Relaxed structures from a DFT study of Si on Al's site next to a vacancy of N in AlN (P63mc)

They can include metastable forms and reference structures, such as a clean host or a free molecule. Learned potentials proposed many of the starting structures, and made any amorphous part.

A periodic cell (Al79N79Si, charge +2), relaxed in HSE06:
159
Lattice="-12.4285 0 0 6.2142 -5.3817 9.9579 -1.5536 13.4542 0" pbc="T T T"
Al -12.454 1.78 0.031
Al -9.328 1.796 0
Al -6.207 1.797 0
Al -3.084 1.78 0.033
Al -10.881 4.469 -0.001
Al -4.656 4.474 0.002
Al -1.555 4.481 0.009
Al -9.324 7.17 0.011
Al -3.106 7.175 0
Al -10.878 9.869 0.011
Al -7.766 9.867 0.011
Al -12.436 12.564 0.004
Al -6.207 12.563 0.005
Al -3.107 12.594 0.03
N -10.883 -0.89 1.897
N -7.767 -0.889 1.896
N -4.652 -0.891 1.898
N -1.553 -0.89 1.915
N -9.327 1.79 1.897
N -6.207 1.79 1.897
N -3.104 1.792 1.916
N -0.005 1.792 1.915
N -10.882 4.473 1.896
N -7.766 4.474 1.898
N -4.653 4.478 1.899
N -1.555 4.48 1.902
N -9.323 7.179 1.947
N -6.205 7.171 1.897
N -3.106 7.179 1.899
N -0.009 7.173 1.897
N -10.87 9.865 1.946
N -7.772 9.864 1.946
N -4.655 9.878 1.895
N -1.559 9.879 1.894
Al -10.875 0.901 2.5
Al -7.767 0.907 2.486
Al -4.661 0.9 2.502
Al -1.555 0.899 2.512
Al -9.323 3.584 2.487
Al -6.208 3.583 2.489
Al -3.106 3.59 2.505
Al -0.006 3.588 2.503
Al -10.897 6.261 2.469
Al -7.746 6.261 2.469
Al -4.651 6.271 2.486
Al -1.562 6.274 2.489
Al -9.322 8.969 2.472
Al -6.19 8.96 2.468
Al -3.107 8.971 2.485
Al -0.024 8.962 2.469
Al -10.878 11.687 2.471
Al -7.764 11.686 2.472
Al -4.661 11.664 2.5
Al -1.554 11.664 2.499
N -9.327 -1.766 4.374
N -6.209 -1.767 4.375
N -3.108 -1.793 4.398
N 0 -1.793 4.397
N -7.767 0.907 4.388
N -4.658 0.902 4.4
N -1.555 0.897 4.406
N 1.55 0.904 4.397
N -9.323 3.592 4.391
N -6.209 3.585 4.392
N -3.106 3.586 4.402
N -0.006 3.585 4.401
N -7.748 6.263 4.374
N -4.656 6.273 4.389
N -1.558 6.273 4.391
N 1.533 6.262 4.375
N -6.19 8.961 4.374
N -3.107 8.967 4.39
N -0.024 8.961 4.374
N -9.322 8.971 4.609
Al -9.322 7.068 4.876
Al -7.676 9.92 4.878
Al 1.461 9.921 4.878
Al -7.768 -0.876 4.968
Al -4.649 -0.88 4.985
Al -1.554 -0.893 4.99
Al 1.542 -0.88 4.982
Al -9.322 1.798 4.98
Al -6.212 1.797 4.986
Al -3.106 1.797 4.996
Al -0.004 1.795 4.994
Al -7.759 4.467 4.976
Al -4.657 4.481 4.987
Al -1.558 4.481 4.991
Al 1.545 4.467 4.981
Al -6.197 7.165 4.968
Al -3.107 7.171 4.98
Al -0.017 7.165 4.97
Al -4.644 9.869 4.978
Al -1.57 9.869 4.979
Si -9.322 8.97 6.697
N -6.281 -3.627 6.832
N 3.173 -3.627 6.832
N -9.322 7.254 6.831
N -3.128 -3.592 6.88
N 0.021 -3.592 6.88
N -7.768 -0.902 6.867
N -4.679 -0.917 6.887
N -1.552 -0.902 6.89
N 1.571 -0.919 6.882
N -6.217 1.798 6.889
N -3.11 1.788 6.898
N 0.006 1.793 6.896
N 3.108 1.797 6.88
N -7.776 4.51 6.881
N -4.661 4.485 6.891
N -1.553 4.483 6.894
N 1.563 4.51 6.884
N -6.217 7.179 6.87
N -3.107 7.177 6.885
N 0.003 7.178 6.871
Al -6.237 -1.785 7.474
Al -3.109 -1.795 7.474
Al 0.003 -1.795 7.474
Al 3.128 -1.785 7.474
Al -7.77 0.903 7.469
Al -4.666 0.894 7.479
Al -1.553 0.897 7.482
Al 1.56 0.892 7.472
Al -6.216 3.595 7.476
Al -3.109 3.584 7.484
Al 0.003 3.592 7.479
Al 3.107 3.59 7.47
Al -7.75 6.293 7.471
Al -4.656 6.275 7.473
Al -1.558 6.274 7.474
Al 1.536 6.293 7.473
Al -6.214 8.949 7.472
Al 0 8.948 7.473
Al -3.107 8.97 7.468
N -4.696 -4.48 9.357
N -1.554 -4.48 9.366
N 1.588 -4.482 9.357
N -6.234 -1.828 9.359
N -3.112 -1.798 9.369
N 0.006 -1.798 9.368
N 3.125 -1.829 9.358
N -4.666 0.889 9.384
N -1.555 0.898 9.386
N 1.562 0.885 9.369
N 4.658 0.886 9.367
N -6.22 3.6 9.382
N -3.109 3.588 9.398
N 0.006 3.599 9.384
N 3.108 3.592 9.367
N -7.79 6.313 9.357
N -4.669 6.283 9.38
N -1.546 6.281 9.381
N 1.575 6.313 9.358
Al -1.552 -0.904 9.956
Al -6.224 1.793 9.954
Al 0.01 1.79 9.953
Al 1.566 4.497 9.955
Al 4.649 4.497 9.955
Al -3.107 7.182 9.954

A periodic cell (Al79N79Si, charge +3, net moment 1 μB), relaxed in HSE06:
159
Lattice="-12.4285 0 0 6.2142 -5.3817 9.9579 -1.5536 13.4542 0" pbc="T T T"
Al -6.209 1.789 -0.001
Al -3.111 1.789 0.001
Al -7.761 9.869 0.003
Al -4.661 9.868 0.016
Al -3.11 12.548 0.008
Al -9.317 12.551 0
Al -6.213 12.555 0.015
N -10.876 -0.894 1.898
N -7.764 -0.909 1.906
N -4.659 -0.902 1.92
N -1.555 -0.911 1.91
N -9.328 1.795 1.887
N -6.212 1.795 1.91
N -3.106 1.794 1.911
N 0.007 1.795 1.888
N -7.765 4.492 1.885
N -4.659 4.498 1.891
N -1.555 4.492 1.885
N -9.413 7.126 1.925
N 0.093 7.126 1.924
N -6.234 7.173 1.9
N -3.085 7.174 1.9
N -10.876 9.865 1.899
N -7.771 9.854 1.909
N -4.66 9.862 1.916
N -1.547 9.851 1.897
Al -10.875 0.883 2.498
Al -7.748 0.869 2.485
Al -4.66 0.887 2.506
Al -1.571 0.867 2.488
Al -6.179 3.586 2.485
Al -3.14 3.586 2.486
Al -7.755 6.268 2.506
Al -4.659 6.288 2.488
Al -1.565 6.268 2.507
Al -9.326 9.018 2.501
Al -6.211 8.967 2.496
Al -3.105 8.969 2.496
Al 0.002 9.018 2.504
Al -10.878 11.667 2.489
Al -7.761 11.658 2.506
Al -4.665 11.653 2.51
Al -1.55 11.655 2.489
Al -9.107 3.47 2.567
Al -0.214 3.47 2.568
Si -10.875 6.464 2.568
N 1.553 6.297 4.293
N -9.324 -1.796 4.386
N -6.211 -1.791 4.423
N -3.111 -1.79 4.427
N 0.005 -1.797 4.386
N -7.777 0.906 4.381
N -4.66 0.894 4.425
N -1.543 0.905 4.383
N 1.554 0.901 4.389
N -9.325 3.597 4.383
N -6.219 3.598 4.38
N -3.101 3.597 4.381
N 0.004 3.596 4.384
N -7.774 6.279 4.387
N -4.659 6.279 4.386
N -1.546 6.279 4.387
N -9.328 8.965 4.383
N -6.215 8.964 4.391
N -3.1 8.966 4.39
N 0.003 8.967 4.386
Al -7.781 -0.892 4.971
Al -4.66 -0.899 5.009
Al -1.539 -0.894 4.971
Al 1.553 -0.902 4.981
Al -9.327 1.774 5.001
Al -6.226 1.804 4.968
Al -3.095 1.803 4.969
Al 0.007 1.774 5.002
Al -7.749 4.499 5.005
Al -4.659 4.49 4.984
Al -1.572 4.5 5.007
Al 1.553 4.476 4.975
Al -9.284 7.199 4.999
Al -6.205 7.176 4.984
Al -3.113 7.179 4.985
Al -0.039 7.202 5.001
Al -7.764 9.857 4.975
Al -4.656 9.851 4.972
Al -1.559 9.87 4.986
Al 1.552 9.874 4.99
N -6.224 -3.615 6.87
N -3.099 -3.613 6.871
N 0.005 -3.592 6.883
N 3.107 -3.589 6.883
N -7.789 -0.886 6.871
N -1.531 -0.887 6.872
N 1.554 -0.891 6.88
N -6.232 1.811 6.867
N -3.088 1.811 6.869
N 0.005 1.803 6.886
N 3.104 1.803 6.885
N -7.773 4.488 6.885
N -4.659 4.481 6.884
N -1.547 4.488 6.887
N 1.553 4.499 6.851
N -9.333 7.164 6.871
N -6.217 7.166 6.879
N -3.1 7.166 6.88
N 0.01 7.17 6.873
N -4.661 -0.901 7.01
Al -6.287 -1.837 7.408
Al -3.034 -1.838 7.406
Al -4.66 0.975 7.393
Al 0.016 -1.798 7.468
Al 3.093 -1.795 7.469
Al -7.775 0.905 7.467
Al -1.545 0.904 7.467
Al 1.554 0.898 7.477
Al -6.218 3.601 7.473
Al -3.101 3.601 7.475
Al 0.005 3.595 7.479
Al 3.103 3.595 7.477
Al -7.768 6.28 7.479
Al -4.658 6.278 7.471
Al -1.55 6.28 7.482
Al 1.551 6.277 7.491
Al -6.213 8.956 7.462
Al -3.095 8.953 7.471
Al 0.002 8.969 7.479
Al 3.094 8.957 7.476
N -6.239 -1.809 9.342
N -3.082 -1.808 9.343
Al -4.661 -0.901 9.328
N -4.661 0.922 9.324
N -4.661 -4.484 9.364
N -1.551 -4.489 9.375
N 1.555 -4.491 9.376
N 4.659 -4.492 9.376
N 0.002 -1.795 9.371
N 3.107 -1.796 9.371
N -1.562 0.9 9.379
N 1.554 0.9 9.374
N 4.67 0.9 9.378
N -6.214 3.58 9.381
N -3.106 3.581 9.385
N 0.004 3.591 9.373
N 3.103 3.591 9.37
N -7.77 6.278 9.373
N -4.659 6.278 9.371
N -1.549 6.277 9.377
N 1.552 6.275 9.378
Al -6.213 -3.603 9.937
Al -3.107 -3.603 9.935
Al -1.542 -0.895 9.935
Al 1.554 -0.894 9.948
Al 4.65 -0.895 9.935
Al -6.207 1.791 9.92
Al -3.113 1.791 9.921
Al 0.003 1.8 9.955
Al 3.105 1.801 9.955
Al -4.661 4.492 9.953
Al 4.656 4.485 9.954
Al -6.214 7.172 9.954

A periodic cell (Al79N79Si, charge +2), relaxed in HSE06:
159
Lattice="-12.4285 0 0 6.2142 -5.3817 9.9579 -1.5536 13.4542 0" pbc="T T T"
Al -12.44 1.792 0.012
Al -9.298 1.789 0.011
Al -6.209 1.8 0.004
Al -3.12 1.809 0.004
Al -10.872 4.482 0.004
Al -7.77 4.484 0.007
Al -4.66 4.488 0.004
Al -1.549 4.48 0.002
Al -12.422 7.156 0.002
Al -9.322 7.179 0.004
Al -6.217 7.175 0.008
Al -3.105 7.164 0.003
Al -1.537 9.766 0.037
Al -10.882 9.858 0.012
Al -7.768 9.865 0.004
Al -4.665 9.862 0.008
Si -12.42 12.562 0.015
Al -9.314 12.579 0.01
Al -6.228 12.562 0.001
Al -3.19 12.622 0.037
N -10.875 -0.897 1.79
N -7.77 -0.896 1.896
N -4.656 -0.899 1.896
N -1.544 -0.898 1.89
N -9.322 1.787 1.897
N -6.212 1.791 1.902
N -3.101 1.791 1.899
N 0.003 1.788 1.896
N -10.875 4.483 1.903
N -7.768 4.483 1.911
N -4.656 4.484 1.903
N -1.55 4.484 1.9
N -9.321 7.178 1.91
N -6.214 7.176 1.914
N -3.101 7.182 1.899
N 0.001 7.18 1.899
N -10.877 9.871 1.898
N -7.767 9.87 1.902
N -4.655 9.868 1.901
N -1.548 9.876 1.892
Al -10.874 0.92 2.489
Al -7.761 0.9 2.498
Al -4.658 0.898 2.494
Al -1.554 0.91 2.505
Al -9.323 3.588 2.49
Al -6.208 3.587 2.489
Al -3.104 3.589 2.493
Al 0 3.592 2.493
Al -10.876 6.276 2.489
Al -7.769 6.277 2.493
Al -4.654 6.276 2.486
Al -1.552 6.277 2.493
Al -9.316 8.972 2.49
Al -6.214 8.974 2.487
Al -3.116 8.965 2.502
Al 0.011 8.962 2.504
Al -10.854 11.652 2.488
Al -7.763 11.661 2.493
Al -4.669 11.654 2.501
Al -1.561 11.657 2.488
N -9.331 -1.785 4.373
N -6.214 -1.791 4.391
N -3.1 -1.792 4.393
N 0.01 -1.787 4.37
N -7.767 0.897 4.392
N -4.657 0.896 4.391
N -1.551 0.895 4.392
N 1.553 0.885 4.374
N -9.324 3.581 4.392
N -6.208 3.586 4.395
N -3.105 3.586 4.394
N 0.001 3.583 4.39
N -7.77 6.279 4.42
N -4.651 6.279 4.39
N -1.552 6.279 4.394
N 1.549 6.278 4.393
N -9.323 8.979 4.394
N -6.211 8.979 4.39
N -3.103 8.974 4.396
N -0.001 8.972 4.392
Al -6.195 7.186 4.934
Al -7.767 -0.894 4.979
Al -4.658 -0.894 4.982
Al -1.55 -0.894 4.986
Al 1.554 -0.895 4.995
Al -9.321 1.786 4.979
Al -6.209 1.788 4.979
Al -3.106 1.794 4.984
Al 0.001 1.792 4.983
Al -7.767 4.463 4.952
Al -4.653 4.483 4.976
Al -1.551 4.482 4.98
Al 1.55 4.481 4.977
Al -9.339 7.187 4.953
Al -3.1 7.176 4.981
Al -0.004 7.175 4.982
Al -7.765 9.873 4.977
Al -4.657 9.871 4.984
Al -1.55 9.872 4.983
Al 1.549 9.875 4.978
N -6.206 -3.593 6.888
N -3.112 -3.594 6.893
N 0.001 -3.583 6.88
N 3.108 -3.584 6.878
N -7.767 -0.901 6.879
N -4.658 -0.899 6.882
N -1.551 -0.9 6.883
N 1.554 -0.896 6.884
N -6.212 1.793 6.882
N -3.105 1.795 6.885
N 0.003 1.791 6.881
N 3.108 1.793 6.881
N -7.764 4.481 6.888
N -4.66 4.493 6.89
N -1.551 4.485 6.882
N 1.555 4.485 6.881
N -9.323 7.18 6.889
N -6.204 7.181 6.859
N -3.113 7.175 6.892
N 0.001 7.177 6.885
Al -7.757 6.284 7.233
Al -4.664 6.281 7.444
Al -6.213 8.965 7.445
Al -6.21 -1.79 7.465
Al -3.106 -1.792 7.47
Al 0.001 -1.791 7.478
Al 3.108 -1.789 7.472
Al -7.766 0.893 7.465
Al -4.656 0.895 7.468
Al -1.552 0.896 7.472
Al 1.552 0.897 7.475
Al -6.202 3.578 7.458
Al -3.102 3.587 7.467
Al -0.002 3.584 7.468
Al 3.098 3.582 7.459
Al -1.554 6.275 7.464
Al 1.545 6.271 7.459
Al -3.101 8.974 7.467
Al 0 8.974 7.467
Al 3.105 8.985 7.457
N -4.667 -4.6 9.395
N -1.552 -4.485 9.368
N 1.556 -4.486 9.368
N 4.665 -4.484 9.36
N -6.204 -1.814 9.369
N -3.115 -1.814 9.373
N -0.001 -1.791 9.376
N 3.11 -1.791 9.37
N -4.657 0.895 9.372
N -1.557 0.898 9.376
N 1.555 0.904 9.375
N 4.665 0.896 9.368
N -6.211 3.592 9.362
N -3.12 3.606 9.372
N 0.002 3.591 9.373
N 3.119 3.608 9.365
N -4.763 6.33 9.395
N -1.572 6.279 9.369
N 1.571 6.277 9.365

A periodic cell (Al79N79Si, charge +1, net moment 1 μB), relaxed in HSE06:
159
Lattice="-12.4285 0 0 6.2142 -5.3817 9.9579 -1.5536 13.4542 0" pbc="T T T"
Al -12.43 1.77 0.002
Al -9.319 1.77 0.002
Al -6.214 1.794 0.001
Al -3.106 1.792 0.002
Al -10.875 4.479 0.005
Al -7.775 4.477 0
Al -4.658 4.486 0.001
Al -1.547 4.475 0.001
Al -12.425 7.174 0.001
Al -9.33 7.183 0
Al -6.215 7.177 0.003
Al -3.098 7.182 0
Al -7.772 9.87 0.001
Al -4.656 9.87 0.002
Al -1.531 9.875 0
N -7.81 -0.899 1.895
N -4.66 -0.9 1.899
N -1.511 -0.9 1.897
N -9.347 1.753 1.9
N -6.222 1.786 1.902
N -3.097 1.785 1.903
N 0.025 1.753 1.9
N -10.876 4.478 1.903
N -7.779 4.473 1.9
N -4.657 4.482 1.901
N -1.543 4.473 1.902
N -9.332 7.188 1.9
N -6.216 7.176 1.904
N -3.095 7.187 1.9
N 0.003 7.187 1.901
N -10.897 9.909 1.895
N -7.775 9.873 1.899
N -4.654 9.871 1.901
N -1.53 9.909 1.897
Al -7.773 0.894 2.501
Al -4.66 0.897 2.491
Al -1.548 0.893 2.503
Al -9.33 3.574 2.491
Al -6.215 3.586 2.485
Al -3.103 3.584 2.489
Al 0.008 3.574 2.494
Al -10.877 6.277 2.49
Al -7.776 6.277 2.478
Al -4.654 6.281 2.479
Al -1.547 6.275 2.487
Al -9.329 8.983 2.487
Al -6.215 8.975 2.482
Al -3.098 8.982 2.487
Al 0.001 8.976 2.5
Al -10.9 11.678 2.542
Al -7.777 11.662 2.489
Al -4.652 11.662 2.49
Al -1.529 11.677 2.547
Al -10.876 0.866 2.552
N -9.311 -1.798 4.426
N -6.217 -1.788 4.386
N -3.104 -1.788 4.387
N -0.011 -1.799 4.43
N -7.77 0.896 4.397
N -4.66 0.897 4.39
N -1.551 0.895 4.399
N 1.554 0.911 4.435
N -9.322 3.581 4.389
N -6.214 3.585 4.386
N -3.104 3.585 4.389
N 0 3.582 4.392
N -7.774 6.277 4.38
N -4.655 6.278 4.381
N -1.549 6.277 4.388
N 1.551 6.275 4.39
N -9.328 8.973 4.385
N -6.214 8.979 4.382
N -3.101 8.973 4.385
N 0 8.971 4.396
Al -6.214 7.176 4.936
Al -7.759 -0.893 5
Al -4.661 -0.896 4.978
Al -1.563 -0.893 5.003
Al 1.553 -0.896 4.987
Al -9.313 1.8 5.004
Al -6.212 1.793 4.979
Al -3.108 1.794 4.983
Al -0.008 1.8 5.005
Al -7.768 4.481 4.965
Al -4.659 4.481 4.964
Al -1.553 4.483 4.978
Al 1.553 4.481 4.981
Al -9.326 7.176 4.966
Al -3.101 7.176 4.964
Al 0.001 7.172 4.981
Al -7.772 9.871 4.967
Al -4.656 9.871 4.967
Al -1.553 9.858 4.998
Al 1.553 9.859 4.997
N -6.213 7.175 6.833
N -6.214 -3.591 6.873
N -3.106 -3.59 6.873
N 0.002 -3.591 6.892
N 3.107 -3.592 6.891
N -7.762 -0.899 6.895
N -4.66 -0.901 6.881
N -1.559 -0.897 6.898
N 1.555 -0.896 6.89
N -6.212 1.792 6.88
N -3.108 1.795 6.885
N -0.004 1.795 6.898
N 3.114 1.797 6.898
N -7.765 4.485 6.872
N -4.661 4.485 6.87
N -1.553 4.485 6.881
N 1.556 4.484 6.883
N -9.32 7.176 6.873
N -3.106 7.177 6.871
N 0.001 7.173 6.885
Al -7.759 6.282 7.404
Al -4.666 6.282 7.4
Al -6.213 8.96 7.405
Al -6.21 -1.799 7.471
Al -3.111 -1.798 7.472
Al 0.001 -1.793 7.475
Al 3.107 -1.794 7.475
Al -7.762 0.896 7.479
Al -4.66 0.894 7.469
Al -1.558 0.899 7.482
Al 1.555 0.898 7.477
Al -6.213 3.585 7.457
Al -3.108 3.591 7.464
Al 0 3.591 7.475
Al 3.111 3.593 7.471
Al -1.555 6.278 7.465
Al 1.557 6.278 7.465
Al -3.106 8.969 7.464
Al 0.001 8.966 7.477
Al 3.107 8.969 7.464
N -4.66 -4.581 9.338
N -7.687 6.325 9.336
N -4.736 6.324 9.331
N -1.558 -4.488 9.366
N 1.554 -4.487 9.375
N 4.667 -4.489 9.366
N -6.202 -1.822 9.375
N -3.119 -1.822 9.375
N -0.002 -1.794 9.375
N 3.11 -1.797 9.375
N -4.662 0.892 9.371
N -1.562 0.898 9.381
N 1.558 0.905 9.378
N 4.668 0.892 9.377
N -6.213 3.592 9.362
N -3.124 3.61 9.371
N 0 3.596 9.377
N 3.126 3.611 9.375
N -1.573 6.284 9.371
N 1.574 6.284 9.372
Si -6.21 7.171 9.884
Al -4.68 4.493 9.954
Al -3.12 7.188 9.955
Al 0.001 7.175 9.957
Al 3.122 7.187 9.957

A periodic cell (Al79N79Si), relaxed in HSE06:
159
Lattice="-12.4285 0 0 6.2142 -5.3817 9.9579 -1.5536 13.4542 0" pbc="T T T"
Al -12.408 1.748 0.006
Al -9.337 1.744 0.017
Al -3.097 1.787 0.001
Al -10.876 4.472 0.008
Al -12.422 7.181 0.002
Al -9.332 7.185 0.002
Al -4.648 9.875 0.004
Al -1.516 9.903 0.012
Al -6.207 12.555 0.001
Al -3.061 12.561 0.003
N -7.83 -0.9 1.891
N -4.665 -0.902 1.901
N -1.502 -0.901 1.904
N -9.372 1.733 1.919
N 0.031 1.745 1.908
N -6.228 1.782 1.9
N -3.096 1.781 1.904
N -10.878 4.479 1.907
N -7.786 4.467 1.898
N -4.657 4.481 1.895
N -1.539 4.471 1.899
N -9.336 7.196 1.899
N -6.216 7.177 1.898
N -3.09 7.195 1.896
N 0.004 7.194 1.901
N -10.906 9.928 1.889
N -7.779 9.875 1.895
N -4.653 9.875 1.9
N -1.523 9.942 1.914
Al -7.788 0.886 2.5
Al -4.663 0.894 2.488
Al -1.54 0.886 2.508
Al -9.339 3.556 2.493
Al -6.219 3.582 2.476
Al -3.101 3.581 2.482
Al 0.011 3.561 2.495
Al -10.879 6.28 2.49
Al -7.781 6.277 2.469
Al -4.651 6.284 2.469
Al -1.542 6.277 2.48
Al -9.345 9.003 2.482
Al -6.217 8.98 2.474
Al -3.085 9.001 2.483
Al 0.001 8.993 2.5
Al -11.013 11.742 2.495
Al -7.799 11.667 2.485
Al -4.644 11.667 2.49
Al -10.9 0.794 2.613
Al -1.48 11.735 2.607
N -9.309 -1.801 4.423
N -6.222 -1.786 4.384
N -3.114 -1.785 4.389
N -7.774 0.897 4.401
N -4.662 0.898 4.39
N -1.552 0.895 4.41
N -9.319 3.589 4.392
N -6.217 3.583 4.375
N -3.101 3.583 4.381
N -0.003 3.588 4.396
N -7.773 6.278 4.367
N -4.653 6.275 4.368
N -1.545 6.277 4.379
N 1.553 6.276 4.389
N -9.329 8.973 4.38
N -6.216 8.981 4.371
N -3.105 8.971 4.379
N -0.002 8.972 4.4
N -0.05 -1.817 4.496
N 1.551 0.953 4.501
Al 1.543 -0.891 4.947
Al -4.66 4.475 4.947
Al -6.214 7.179 4.922
Al -3.098 7.178 4.949
Al -7.772 -0.899 4.993
Al -4.668 -0.897 4.977
Al -1.577 -0.895 5.024
Al -9.311 1.811 5.02
Al -6.216 1.792 4.977
Al -3.109 1.793 4.982
Al -0.013 1.81 5.026
Al -7.766 4.486 4.96
Al -1.553 4.487 4.975
Al 1.555 4.481 4.982
Al -9.323 7.179 4.961
Al 0.004 7.175 4.98
Al -7.774 9.871 4.962
Al -4.657 9.871 4.964
Al -1.562 9.851 5.013
Al 1.553 9.87 4.991
N -4.659 4.471 6.843
N -6.207 7.173 6.806
N -3.092 7.18 6.845
N -6.212 -3.594 6.865
N -3.105 -3.593 6.866
N 0.002 -3.603 6.907
N 3.11 -3.596 6.891
N -7.76 -0.899 6.896
N -4.662 -0.904 6.882
N -1.571 -0.894 6.919
N 1.555 -0.896 6.885
N -6.211 1.792 6.879
N -3.111 1.794 6.886
N -0.014 1.802 6.919
N 3.125 1.805 6.916
N -7.759 4.488 6.863
N -1.553 4.487 6.879
N 1.56 4.484 6.887
N -9.313 7.176 6.865
N 0.008 7.17 6.884
Al -7.746 6.288 7.41
Al -4.653 6.275 7.361
Al -6.211 8.948 7.411
Al -6.211 -1.806 7.472
Al -3.117 -1.808 7.482
Al 0.002 -1.794 7.463
Al 3.104 -1.794 7.465
Al -7.758 0.894 7.482
Al -4.662 0.891 7.47
Al -1.564 0.899 7.492
Al 1.557 0.897 7.465
Al -6.21 3.588 7.454
Al -3.11 3.591 7.461
Al 0.001 3.597 7.481
Al 3.122 3.601 7.48
Al -1.553 6.282 7.462
Al 1.567 6.281 7.468
Al -3.11 8.963 7.466
Al 0.005 8.963 7.48
Al 3.112 8.966 7.464
N -4.682 6.293 9.241
N -4.653 -4.594 9.32
N -7.672 6.326 9.318
N -1.561 -4.492 9.366
N 1.559 -4.489 9.379
N 4.673 -4.492 9.366
N -6.2 -1.833 9.377
N -3.123 -1.835 9.385
N -0.001 -1.797 9.372
N 3.113 -1.8 9.372
N -4.661 0.887 9.372
N -1.564 0.895 9.39
N 1.562 0.906 9.375
N 4.674 0.889 9.381
N -6.209 3.593 9.358
N -3.119 3.603 9.366
N 0.004 3.6 9.381
N 3.138 3.619 9.384
N -1.562 6.286 9.368
N 1.586 6.288 9.374
Al -4.675 4.509 9.945
Si -6.134 7.128 9.936
Al -3.13 7.176 9.948
Al -0.003 -3.594 9.954
Al -1.564 -0.914 9.955
Al 1.557 -0.898 9.95
Al 4.672 -0.914 9.957
Al 0.001 1.796 9.955
Al 3.122 1.805 9.953
Al -1.559 4.492 9.956

A periodic cell (Al79N79Si, charge -1, net moment 1 μB), relaxed in HSE06:
159
Lattice="-12.4285 0 0 6.2142 -5.3817 9.9579 -1.5536 13.4542 0" pbc="T T T"
Al -6.259 1.796 0.047
Al -7.769 4.486 0.001
Al -4.665 4.493 0.015
Al -1.55 4.497 0.009
Al -12.428 7.19 0
Al -3.108 7.185 0.003
Al -4.663 9.871 0.001
Al -6.248 12.526 0.049
Al -9.333 12.557 0.005
N -10.874 -0.899 1.898
N -7.768 -0.895 1.904
N -4.664 -0.916 1.937
N -1.555 -0.889 1.884
N -9.332 1.797 1.902
N -6.24 1.808 1.942
N -3.116 1.793 1.891
N -0.015 1.789 1.866
N -10.878 4.487 1.897
N -7.773 4.492 1.904
N -4.67 4.492 1.915
N -1.551 4.491 1.908
N -9.322 7.165 1.876
N -6.215 7.178 1.899
N -3.107 7.182 1.904
N 0.003 7.185 1.901
N -10.865 9.868 1.884
N -7.751 9.868 1.875
N -4.648 9.865 1.903
N -1.543 9.871 1.901
Al -9.3 8.965 2.443
Al -10.889 0.897 2.478
Al -7.784 0.897 2.505
Al -4.671 0.896 2.479
Al -1.563 0.902 2.479
Al -9.326 3.591 2.49
Al -6.224 3.6 2.508
Al -3.11 3.586 2.478
Al -0.001 3.58 2.477
Al -10.874 6.283 2.489
Al -7.772 6.287 2.493
Al -4.661 6.287 2.496
Al -1.551 6.284 2.491
Al -6.208 8.975 2.494
Al -3.093 8.975 2.501
Al 0.018 8.979 2.499
Al -7.774 11.649 2.505
Al -10.871 11.656 2.488
Al -4.652 11.659 2.498
Al -1.553 11.665 2.489
N -9.249 8.957 4.299
N -9.298 -1.804 4.386
N -6.209 -1.792 4.391
N -3.088 -1.794 4.398
N 0.02 -1.802 4.397
N -7.772 0.901 4.399
N -4.662 0.899 4.388
N -1.547 0.892 4.387
N 1.558 0.886 4.389
N -9.323 3.593 4.392
N -6.222 3.603 4.405
N -3.11 3.585 4.385
N 0.005 3.582 4.385
N -7.773 6.29 4.395
N -4.659 6.286 4.393
N -1.554 6.277 4.383
N 1.559 6.287 4.387
N -6.188 8.975 4.385
N -3.072 8.975 4.405
N 0.05 8.976 4.404
Al -7.753 -0.897 4.994
Al -4.654 -0.901 4.98
Al -1.532 -0.905 4.987
Al 1.583 -0.917 4.987
Al -9.322 1.798 4.983
Al -6.215 1.801 4.977
Al -3.106 1.788 4.972
Al 0.008 1.786 4.977
Al -7.777 4.504 4.988
Al -4.659 4.491 4.979
Al -1.554 4.479 4.971
Al 1.554 4.497 4.981
Al -9.324 7.217 4.981
Al -6.215 7.189 4.981
Al -3.1 7.177 4.985
Al 0.001 7.175 4.994
Al -10.755 9.837 4.988
Al -7.755 9.864 5.017
Al -4.64 9.865 4.991
Al -1.5 9.856 5.009
N -6.169 -3.562 6.869
N -3.065 -3.592 6.888
N 0.096 -3.629 6.914
N -4.638 -0.887 6.879
N -1.511 -0.918 6.888
N 1.62 -0.944 6.891
N -7.719 -0.831 6.883
N -6.206 1.827 6.879
N -3.099 1.778 6.875
N 0.021 1.777 6.878
N 3.111 1.812 6.885
N -1.569 4.442 6.873
N -7.787 4.534 6.887
N -4.661 4.492 6.88
N 1.553 4.506 6.881
N -0.089 7.073 6.87
N -6.218 7.187 6.877
N -3.121 7.168 6.885
N -9.369 7.289 6.884
Si 2.487 9.082 7.412
Al -6.208 -1.814 7.452
Al -3.091 -1.798 7.465
Al 0.055 -1.828 7.487
Al 3.232 -1.827 7.496
Al -7.753 0.931 7.475
Al -4.663 0.897 7.461
Al -1.538 0.883 7.463
Al 1.579 0.875 7.47
Al -6.227 3.62 7.463
Al -3.119 3.568 7.462
Al 0.007 3.583 7.46
Al 3.1 3.612 7.47
Al -1.601 6.227 7.474
Al -4.678 6.289 7.468
Al 1.52 6.328 7.471
Al -7.804 6.36 7.464
Al -6.23 8.989 7.457
Al -3.071 8.962 7.479
Al 0.061 8.815 7.601
N 4.608 -4.464 9.28
N -4.671 -4.482 9.366
N -1.575 -4.485 9.379
N -6.22 -1.779 9.365
N -3.108 -1.789 9.37
N 0 -1.797 9.388
N 3.102 -1.765 9.411
N -4.668 0.901 9.363
N -1.55 0.895 9.362
N 1.554 0.9 9.371
N 4.662 0.915 9.377
N -6.223 3.603 9.363
N -3.116 3.579 9.363
N 0.002 3.584 9.361
N 3.105 3.597 9.371
N -7.788 6.3 9.364
N -4.674 6.283 9.368
N -1.581 6.259 9.374
N 1.528 6.281 9.378
N 1.458 -4.524 9.501
Al -6.25 -3.588 9.885
Al 3.055 -3.594 9.92
Al -3.11 1.784 9.943
Al -4.666 4.49 9.948
Al -1.556 4.473 9.947
Al 3.08 7.204 9.924
Al -3.127 -3.586 9.955
Al -4.667 -0.895 9.95
Al 0 1.795 9.955
Al 4.655 4.504 9.954
Al -6.228 7.186 9.953
